First-principles data

r2SCAN+D3(BJ) gives Ge2CO2 (space group #119) a heat of formation of -0.8 eV per atom.
SevenNet-0 (machine-learned potential) predicts that CoCu2 (space group #164) has a heat of formation of 0.1 eV per atom.
PBE predicts that AlB2P2Sb (space group #156) has a heat of formation of 0.0 eV per atom.
LDA predicts that Zr2S3Se (space group #156) has a heat of formation of -1.7 eV per atom.
optB88-vdW predicts that Sn2TiS3Se3 (space group #156) has a heat of formation of -0.7 eV per atom.
MACE-MPA-0 (machine-learned potential) gives Pb3HfZrSnO9 (space group #156) a heat of formation of -2.3 eV per atom.
r²SCAN gives Ge5C3 (space group #215) (remark: doubtful: it includes the strain energy of another functional's geometry) a heat of formation of 0.6 eV per atom.
AM05 gives TaCo2Al (space group #123) a heat of formation of -0.4 eV per atom.
vdW-DF gives AgNiSn2 (space group #164) a heat of formation of 0.0 eV per atom.
SevenNet-l3i5+D3(BJ) (machine-learned potential) gives Sn4S7Se (space group #156) a heat of formation of -0.5 eV per atom.
MACE-MPA-0 (machine-learned potential) gives PbSnO3 (space group #155) a heat of formation of -1.5 eV per atom.
AM05 predicts that CdZn4S5 (space group I-4m2) (remark: doubtful: it includes the strain energy of another functional's geometry) has a heat of formation of -0.7 eV per atom.
PBE+U gives CuNiNbO4 (space group P4122) a heat of formation of -1.9 eV per atom.
r2SCAN+SOC gives CaZnNI (space group #160) (remark: doubtful: it includes the strain energy of another functional's geometry) a heat of formation of -0.7 eV per atom.
r²SCAN predicts that EuPtAlZn2 (space group #44) (remark: doubtful: it includes the strain energy of another functional's geometry) has a heat of formation of -0.7 eV per atom.
LDA predicts that SbFe3O6 (space group R3) (remark: doubtful: it includes the strain energy of another functional's geometry) has a heat of formation of -1.4 eV per atom.
PBE+U predicts that BaY2MnO5 (space group #140) has a heat of formation of -3.3 eV per atom.
SevenNet-l3i5 (machine-learned potential) predicts that PbGe3 (space group #156) has a heat of formation of 0.1 eV per atom.
LDA predicts that NiPd (space group #166) (remark: doubtful: the k-mesh, or the interpolation on it, may be too coarse) has a heat of formation of 0.1 eV per atom.
SevenNet-0 (machine-learned potential) predicts that α-SnO (space group #129) (remark: doubtful: it includes the strain energy of another functional's geometry) has a heat of formation of -1.3 eV per atom. Experimentally, it has a formation enthalpy of -280.7 kJ/mol (298 K).
WC predicts that Ga2AlPAs2 (space group #156) has a heat of formation of -0.4 eV per atom.
RPBE gives ZnCdPb4O6 (space group #8) (remark: doubtful: it includes the strain energy of another functional's geometry) a heat of formation of -0.9 eV per atom.
PBEsol gives KSrH3 (space group #221) a heat of formation of 0.0 eV per atom.
PBE gives Ga3Al5N8 (space group #156) (P3m1 configuration, 12% heteroatomic pairs) (remark: doubtful: it includes the strain energy of another functional's geometry) a heat of formation of -1.2 eV per atom.
vdW-DF-C09 predicts that SbInSe2Te (space group #160) has a heat of formation of -0.3 eV per atom.
PBEsol gives MgTiO3 (space group #12) a heat of formation of -2.9 eV per atom. Experimentally, MgTiO3 (R-3) has a formation enthalpy of -1576.2 kJ/mol.
rev-vdW-DF2 gives MnTiS2Br2 (space group Pmm2) a heat of formation of -1.2 eV per atom.
MACE-MPA-0 (machine-learned potential) predicts that ZrTiCrN3 (space group #156) (remark: not the ground state) has a heat of formation of -1.3 eV per atom.
PBE predicts that TaCu5 (space group R-3c) has a heat of formation of 0.1 eV per atom.
PBEsol gives ZnGaAlSe4 (space group #82) a heat of formation of -0.7 eV per atom.
SevenNet-l3i5 (machine-learned potential) gives K2SeO (space group P63mc) (remark: doubtful: it relaxed to a cell whose proportions differ from the given one's by over 8%) a heat of formation of -1.0 eV per atom.
LDA predicts that GaInY2As4 (space group #123) (remark: doubtful: it includes the strain energy of another functional's geometry) has a heat of formation of -0.7 eV per atom.